Calculated properties

Crystal  Symmetry  Method  Bulk modulus [GPa]
AgCu2Al3  P2/m  DFT-PBEsol  115
InGaNAs  R3m, #160  PET-OMat-S (machine-learned potential)  66
Fe3NiB4  Pm  SevenNet-0 (machine-learned potential)  252
MoWSi₄  Cmmm, #65  DFT-PBE  212